Formula	Space group	Case	Method	Remark	m$_{e}$* [m_0]
ordered Ge$_{0.75}$Si$_{0.25}$O$_{2}$	P2/m, #10	under biaxial strain of +1% in the (100) plane	revTPSS	-	0.25
ordered PbS$_{0.375}$Se$_{0.625}$	Pm, #6	under biaxial strain of +1.6% in the (001) plane	rev-vdW-DF2	-	0.14
InAl5Sb6	Pmm2	-	PBEsol	doubtful	0.15
CdMnSe$_{2}$ (cadmium manganese selenide)	Cm, #8	ε = +2.25% along [001], all other strain components zero	PBEsol	-	0.15